First-principles data

When As substituting for S (AsS) (site 3 of 4) in triclinic Cd₅HgS₄Te₂ in P1 (1/16 substitution) is calculated with HSE, the computed widest gap near the Fermi level is 0.763 eV and the computed gap between filled and empty levels is 0.000 eV. When orthorhombic Ca₅InGa₂ in Fmmm is calculated with mBEEF, the density of states within about 0.4 eV of the Fermi level is 0.745 states/eV per atom.